compound; symmetry; case; functional; result
SrCo2Ga3; Cmcm; -; r2SCAN+rVV10; D(E) averaged from about 0.4 eV below to about 0.4 eV above EF 0.692 states/eV per atom
Ba2 Ga3 Si1; Fmmm; neutral vacancy on the Ga sublattice (site 1 of 2), calculated in a cell of 24 atoms; DFT (LDA); D(E) averaged from about 0.4 eV below to about 0.4 eV above EF 0.596 states/eV per atom
Au2 Ni1 Zn3; P4/mmm; -; WC; D(E) averaged from about 0.2 eV below to about 0.2 eV above EF 0.354 states/eV per atom
B1 Fe1; Pnma; (0 0 1)-oriented surface, 4.0 Å thick film; WC; "D(E) averaged from about 0.2 eV below to about 0.2 eV above EF 0.412 states/eV per atom; spin polarization near the Fermi level -28.43 %; highest spin moment of any atom 2.248 μB"
Al3 Ga1 N3 P1; Amm2; neutral N antisite on the P site, calculated in a cell of 64 atoms; DFT-HSE06; "calculated width of the largest electronic gap close to EF 0.542 eV; calculated HOMO-LUMO energy gap ΔEHL 0.542 eV"
ScSbO4; P21/c; (001) surface, 10.5 Å film; DFT-r2SCAN; γ_surf 1.5 J m⁻²
Cu1 Ni8; I4/mmm; -; MEAM (force field); wavenumber of the lowest-lying optical phonon at the Brillouin zone centre (negative if imaginary) 182.7 1/cm
B1 Pt3; P222_1; B-site C, substituted fraction x = 1/8; BEEF-vdW; D(E) averaged from about 0.4 eV below to about 0.4 eV above EF 0.456 states/eV per atom